Q: What does HISS give for a neutral oxygen vacancy (V_O) (site 3 of 3) in HfY2MgO6 (space group #14) (40-atom cell)?
A: The theoretical largest spacing between adjacent energy levels near the Fermi level is 4.160 eV and the theoretical occupied-unoccupied gap is 2.905 eV.

Task: estimate the LDA result for a zinc-for-gallium substitution (Zn_Ga) in hexagonal GaYO3 (space group #185) (1 in 6).
Answer: net spin magnetization integrated over the cell 1 μ_B and maximum site-projected spin moment 0.179 μ_B

Q: What does r²SCAN give for a cadmium-for-silver substitution (Cd_Ag) in Cu4AgNi3 (space group #25) (1 in 4) (remark: doubtful)?
A: The net spin magnetization integrated over the cell is 3.872 μ_B.

Q: What does PBEsol+DMFT give for a neutral interstitial nitrogen atom (N_i) in Rh4Fe (space group #139) (25-atom cell) (remark: not the ground state)?
A: The highest long-lived on-site d-electron moment in the paramagnetic (PM) phase is 2.280 μ_B and the largest unscreened (instantaneous) d-shell local moment is 2.667 μ_B.

Q: What does r²SCAN give for Al4AuSrGe2 (space group #166)?
A: The density of electronic states g(E) within roughly 0.4 eV on either side of the Fermi level is 0.180 states/eV per atom.

Task: estimate the r2SCAN+D3(BJ)-ATM result for P4N6O (010) (space group #58) (3.4 Å film).
Answer: γ_surf 1.51 J m⁻²

Task: estimate the r²SCAN result for Co5Te6 (10-11) (space group #148) (16.2 Å film).
Answer: theoretical band-gap energy 0.00 eV

Task: estimate the HSE result for TlLaSSe (11-20) (space group #160) (10.7 Å film).
Answer: EA 2.37 eV

Task: estimate the HSE result for ZnNi2Mn (110) (space group #225) (6.0 Å film).
Answer: workfunction 4.23 eV

Task: estimate the GGA-PBEsol result for a tin-for-aluminum substitution (Sn_Al) (site 1 of 3) in AlGaPSb (space group #6) (1 in 12).
Answer: theoretical occupied-unoccupied gap 0.000 eV

Q: What does r²SCAN give for a neutral antimony-on-phosphorus antisite defect (Sb_P) in Al3PAsSb (space group #20) (24-atom cell)?
A: The avg. 1NN radial relaxation around the defect (+ outward, − inward) is 0.195 Å and the maximum atomic displacement in the host lattice is 0.215 Å.

Task: estimate the BEEF-vdW result for a neutral aluminum vacancy (V_Al) (next to 12 Al) in Al7Ni (space group #225) (64-atom cell, Al-rich).
Answer: defect formation energy 0.60 eV

Task: estimate the r2SCAN+rVV10 result for a neutral oxygen vacancy (V_O) (site 1 of 6) in Ti3WO8 (space group #25) (24-atom cell, from the pure elements) (remark: doubtful: it includes the strain energy of another functional's geometry).
Answer: defect formation energy 3.65 eV

Task: estimate the r2SCAN+rVV10 result for an isolated sheet of SnPbS2 (space group #14) (1 layer).
Answer: energy of cleavage 0.52 J m⁻²

Task: estimate the N12-SX result for GaZnAgSe3 (010) (space group #8) (8.0 Å film).
Answer: theoretical band-gap energy 2.47 eV

Task: estimate the GGA-PBEsol result for an arsenic-for-phosphorus substitution (As_P) in Al2In2PSb3 (space group #115) (1 in 4).
Answer: theoretical largest spacing between adjacent energy levels near the Fermi level 0.380 eV and theoretical occupied-unoccupied gap 0.380 eV

Task: estimate the vdW-DF-cx result for PdAu2Sn6 (space group C2/m) (remark: doubtful: it includes the strain energy of another functional's geometry).
Answer: heat of formation -0.06 eV/atom

Task: estimate the HSE result for WTiO5 (space group #8).
Answer: heat of formation -2.50 eV/atom

Task: estimate the r²SCAN result for BiNiF5 (space group #15) (remark: not the ground state).
Answer: unit-cell edge length a 9.156 Å, b lattice parameter 6.632 Å and c lattice constant 7.716 Å

Q: What does HISS+SOC give for TlBeBr3 (space group #12)?
A: The electron band mass is 0.65 m0.

Task: estimate the r²SCAN result for In2Hf5 (space group #12).
Answer: lowest zone-center optical phonon frequency (negative if imaginary) 57.79 cm⁻¹

Task: estimate the r²SCAN result for TlHg (110) (space group #221) (10.6 Å film).
Answer: mean NN distance 3.249 Å, slab thickness between the outermost nuclei 8.220 Å and minimum atomic pair distance r_min 3.220 Å

Q: What does HISS+SOC give for AlLaSi2 (11-20) (space group #164) (4.2 Å film)?
A: The density of electronic states g(E) within roughly 0.2 eV on either side of the Fermi level is 0.288 states/eV per atom.

Q: What does LDA give for Cd substituting for Sc in ScIn2GaN4 (space group Cm) (1 in 4)?
A: The theoretical largest spacing between adjacent energy levels near the Fermi level is 0.919 eV and the theoretical occupied-unoccupied gap is 0.000 eV.

Q: What does revM06 give for a neutral iridium vacancy (V_Ir) (site 1 of 3) in Ir2K3O6 (space group #148) (44-atom cell) (remark: doubtful: differences from other cells or methods may come from unequal k-meshes, smearings or other settings)?
A: The maximum site-projected spin moment is 1.318 μ_B.

Task: estimate the vdW-DF-cx result for Al substituting for Hg (next to 1 S and 3 Se) in Cd4Hg2S5Se (space group P3m1) (1 in 6) (remark: doubtful: it includes the strain energy of another functional's geometry).
Answer: substitution energy -1.44 eV

Q: What does r²SCAN give for MnTiSb (001) (space group #129) (6.0 Å film)?
A: The density of electronic states g(E) within roughly 0.2 eV on either side of the Fermi level is 0.387 states/eV per atom.

Q: What does PBEsol+DMFT give for PtCo3Al4 (space group P4/mmm)?
A: The theoretical band-gap energy is 0.00 eV.

Task: estimate the r²SCAN result for a neutral iridium-on-platinum antisite defect (Ir_Pt) in Al3PtIrMo3 (space group #146) (32-atom cell, from the pure elements).
Answer: defect formation energy -0.05 eV

Q: What does r2SCAN+rVV10 give for PdCoV2 (110) (space group #123) (7.4 Å film)?
A: The density of electronic states g(E) within roughly 0.2 eV on either side of the Fermi level is 1.021 states/eV per atom.

Task: estimate the PBEsol+DMFT result for SrRu2O6 (space group P-31m).
Answer: highest long-lived on-site d-electron moment in the paramagnetic (PM) phase 0.798 μ_B and largest unscreened (instantaneous) d-shell local moment 1.862 μ_B

Q: What does rVV10 give for W2TaS6 (space group #8)?
A: The volume is 18.9 A^3/atom.